Formula; Symmetry; Case; Method; Remark; Result
the reaction TiBr* → Ti* + Br* on Al-terminated γ-TiAl(110); -; -; optB88-vdW//rev-vdW-DF2; the same calculation in rev-vdW-DF2 missed its lab check; activation barrier from the adsorbed reactant 0.88 eV
MgO; Fm-3m; Na_Mg, charge state -1, free-carrier scattering neglected, defect concentration 1 × 10²⁰ cm⁻³, T = 300 K, RTA; r2SCAN + T-matrix and Boltzmann transport; "this method missed its lab check on dopants that give free carriers; the defect's scattering is probably a little low"; "phonon frequency (below which 50% of the heat is carried) 6.3 THz; phonon mean free path (below which 50% of the heat is carried) 40 nm"
lutetium-doped wurtzite AlN (25% of cation sites); -; no applied stress, one SQS realization with cell contents Al36Lu12N48, uniformly poled (one domain); HSE06; not checked against measurements; "elastic constant C11 306 GPa; elastic constant C12 138 GPa; elastic constant C13 123 GPa; elastic constant C33 258 GPa; elastic constant C44 97 GPa"
reaction of H3PO4 with Si(OH)(OSiH3)(NHSiH3)2 in aqueous solution to form SiH3(NH2) and Si(OH)(OSiH3)(NHSiH3)(OP(O)(OH)2); -; 1 molar in pure water, molecules treated as undissociated, explicit solvent omitted; ωB97M-V/SMD//B3LYP-D4; checked against only a few measurements; "Gibbs energy of reaction at 25 °C -32.7 kJ/mol; electronic energy of reaction -40.7 kJ/mol"
reduced-density amorphous InGaZnO4 (ρ = 5.24 g cm⁻³); -; "12 O atoms (those within 4 Å of the defect) at an O vacancy (charge 0; the missing O was bonded to 1 In, 2 Ga and 1 Zn; nearest metals Zn at 1.7 Å, Ga at 1.8 Å, Ga at 1.9 Å, In at 2.5 Å and Zn at 3.7 Å)"; r2SCAN; "not checked against measurements; a learned potential made the glass"; mean initial-state O 1s binding-energy shift (relative to the same atoms without the defect) 0.05 eV
surface reaction CCHCHCH(C)O_ads → CCHCHCHO_ads + C_ads over Ru(10-11); -; -; rev-vdW-DF2; this method missed its lab check; activation barrier from the adsorbed reactant 0.65 eV
dried amorphous SiO2, with strained, exposed Si and 1.4 free OH per nm²; -; "surface O atom (bonded to 2 Si, and to Al of the adsorbate; 0.8 Å below the adsorbate-free surface's top heavy atom) beside reacted AlCl3 (split into AlCl2 (on O) and Cl (on Si)), coverage 0.69 per nm²"; r2SCAN on r2SCAN+rVV10 geometries; "one small patch, and a learned potential made the glass; the surface is metastable, as it has a lower form; other products may be lower"; "Bader charge of O (ground state) -1.65 e; Bader charge of O (with the core hole, counting its charge) -0.97 e"
θ-Al2O3; C2/m; (H_i–H_i) defect complex, charge-state-specific ground-state geometry; r2SCAN; not checked against measurements; "relaxation volume (charge 0) 6.2 Å³; slope of the formation energy with tensile biaxial strain in the (001) plane (charge 0) -124 meV/%; slope of the formation energy with tensile strain under uniaxial stress along [100] (charge 0) -68 meV/%"
the reaction CH3CCH3* → CH3CCH2* + H* on Si-terminated C54-TiSi2(111); -; -; optB88-vdW//rev-vdW-DF2; not checked against measurements; reaction energy (each species adsorbed separately) -0.23 eV
La2Rh2Cd; P4/mbm; r2SCAN structure; HSE06; -; "ballistic conductance per area (across the (001) plane) 0.407 ×10¹⁵ S/m²; ballistic conductance per area (across the (100) plane) 0.302 ×10¹⁵ S/m²; ballistic conductance per area (across the (110) plane) 0.283 ×10¹⁵ S/m²; ballistic conductance per area (across the (101) plane) 0.389 ×10¹⁵ S/m²; ballistic conductance per area (across the (111) plane) 0.376 ×10¹⁵ S/m²"
amorphous Si40O70 cell representing SiOₓ at x = 1.75; -; one H2 molecule, bottleneck of one cell, ring = 10 Si + 9 O, d(bottleneck center–nearest atom) = 2.15 Å in the unperturbed host, guest–host d_min = 2.30 Å for H···O; r2SCAN+rVV10; "not checked against measurements; the glass is a bond-switching model"; "barrier to permeation (highest point of the easiest path through the glass, relative to the free gas) 0.37 eV; barrier to diffusion (highest point of the easiest path through the glass, relative to the lowest site) 0.51 eV; zero-point correction to the barrier to permeation 0.12 eV"
MoP; P-6m2; freestanding 1.75-nm-thick (0001)-oriented thin film, 11-layer slab, P-terminated on both sides; r2SCAN; not checked against measurements; "excess energy over the bulk crystal (0 K, surplus atoms referred to black P) 0.139 eV/atom; excess energy per nominal surface area (0 K, surplus atoms referred to black P) 1.35 J/m²"
an isolated pair of neutral He and Li atoms; -; lowest electronic state found, relative to the separate atoms; scalar-relativistic ωB97M-V; not checked against measurements; "interaction energy (0.25 Å apart) 137.2 eV; interaction energy (0.3 Å apart) 101.4 eV; interaction energy (0.35 Å apart) 77.18 eV; interaction energy (0.4 Å apart) 59.74 eV; interaction energy (0.45 Å apart) 46.61 eV; interaction energy (0.5 Å apart) 36.51 eV"
Li2PdAl; F-43m; (110) top surface, current in that plane and perpendicular to [1-10], single crystal with fully diffuse surfaces; r2SCAN + a Boltzmann size-effect model; "not checked against measurements; its bulk resistivity comes from a calculation that missed its lab check"; "thin-film resistivity at 295 K (5 nm thick) 15.0 μΩ cm; thin-film resistivity at 295 K (10 nm thick) 11.5 μΩ cm; thin-film resistivity at 295 K (20 nm thick) 9.49 μΩ cm"
slab model of the tetragonal Hf0.5Zr0.5O2 (101) surface (P42/nmc, free-standing, 5 cation layers); -; 3.6 x 3.6 x 5.2 Å reference cell for hkl, interleaved Hf and Zr planes, top and bottom surfaces each with 1 HCl adsorbed per 45 Å² cell; r2SCAN on r2SCAN+rVV10 geometries; "not checked against measurements; sensitive to the arrangement of H"; magnitude of the difference between its faces' vacuum levels 0.01 eV
single oxygen atom adsorbed on a suspended BiOCl monolayer; -; -; HSE06; "the same atoms are lower as another defect; not checked against measurements"; binding energy of the free neutral atom to the sheet (positive if bound) 0.24 eV
monoclinic HfO2; P2_1/c; Mn_Hf, charge +2, spin 5/2, about C1 symmetry, nucleus: O with 1 Mn at 1.83 Å and 2 Hf at 2.12 to 2.17 Å, 1.83 Å from the atom with the most spin; PBEsol on HSE06 geometries; -; "isotropic ¹⁷O hyperfine coupling a -1.31 MHz; axial ¹⁷O hyperfine coupling b (A∥ = a + 2b) -4.49 MHz; quadrupole coupling eQVzz/h of ¹⁷O -3.06 MHz; net spin on the atom (in its Voronoi cell) 0.176 electrons"
pair of neutral Ne and Ba atoms in vacuum; -; pair energy minus the sum of the isolated-atom energies, lowest state found; scalar-relativistic PBE0; not checked against measurements; "interaction energy (0.6 Å apart) 622.1 eV; interaction energy (0.7 Å apart) 384.5 eV; interaction energy (0.8 Å apart) 235.9 eV; interaction energy (0.9 Å apart) 145.8 eV; interaction energy (1 Å apart) 92.59 eV; interaction energy (1.1 Å apart) 60.86 eV"
amorphous Ga-Zn oxide (Ga:Zn = 1:1); -; "Ga atom (neighbours O at 1.81, 1.84, 1.85 and 1.86 Å; nearest metal Ga at 3.05 Å; 4.64 Å from the defect) at an O vacancy (charge +1; the missing O was bonded to 2 Ga and 1 Zn; nearest metals Zn at 1.5 Å, Ga at 1.8 Å, Ga at 3.0 Å, Ga at 3.1 Å and Ga at 3.3 Å)"; HSE06 on r2SCAN geometries; "a learned potential made the glass; this form is never the stable one in HSE06"; "net s spin on the atom (in its PAW sphere) 0.001 electrons; net p spin on the atom (in its PAW sphere) 0.002 electrons; net d spin on the atom (in its PAW sphere) 0.000 electrons"
CoH(PF3)4 on Si-terminated CoSi2(111); -; -; RPBE//rev-vdW-DF2; the same calculation in rev-vdW-DF2 missed its lab check; "adsorption energy (negative if bound) 0.27 eV; formation energy (against Co(s), HF(g), PH3(g) and H2(g)) -5.22 eV"
Ru2 cluster adsorbed on clean alpha-MoO3(010); -; not reacted with the substrate; rev-vdW-DF2; "the same calculation in r2SCAN+rVV10 missed its lab check; may include a change of the surface itself; an atom lies within the surface"; energy of the heaped or upright form less the flat-lying form 0.49 eV
SiMe3Cl adsorbed on bare Pt(111); -; coverage 0.94 per nm², intact; rev-vdW-DF2; "the same calculation in r2SCAN+rVV10 missed its lab check; at best metastable, as a reacted form is lower in r2SCAN+rVV10"; adsorption energy (negative if bound) -0.63 eV
MoOI3_ads on molybdenum (321); -; -; detailed balance with unit sticking on r2SCAN+rVV10//rev-vdW-DF2; "the same calculation in rev-vdW-DF2 missed its lab check on binding energies; a pose with a barely broken bond is lower; some starts fell apart, so it may be short-lived"; "log10 of the desorption rate constant in s⁻¹ (200 °C) -66.3; log10 of the desorption rate constant in s⁻¹ (300 °C) -51.4; log10 of the desorption rate constant in s⁻¹ (400 °C) -40.9"
one Cs atom on a free-standing trigonal-prismatic (1H) MoS2 monolayer lacking one S atom in the upper face and the S atom directly beneath it; -; -; rev-vdW-DF2 on r2SCAN+rVV10 geometries; the same calculation in r2SCAN+rVV10 missed its lab check; "binding energy (at its deepest site, against the free atom, positive if bound) 2.87 eV; energy relative to the free atom (at the transition state for passing through) 5.91 eV; energy relative to an adatom on the pristine sheet (at its deepest site) -1.03 eV; energy relative to an adatom on the pristine sheet (at the transition state for passing through) 7.75 eV"